Simulation summary

With DFT-r2SCAN, we obtain for gadolinium tantalum oxide (Gd<sub>3</sub>TaO<sub>7</sub>) (space group #63) a shear modulus of 88.1 GPa, an elastic modulus of 220 GPa, a Poisson's ratio (μ) of 0.25, a ρ of 8.53 g/cm3, a B of 143 GPa and an elastic anisotropy index Aᵁ of 0.22.
With DFT-r2SCAN, we obtain for ScPd2In4 (space group P4/mmm) a shear modulus of 40.5 GPa, an elastic modulus of 106 GPa, a Poisson's ratio (μ) of 0.31, a ρ of 8.33 g/cm3, a B of 94.0 GPa and an elastic anisotropy index Aᵁ of 1.3.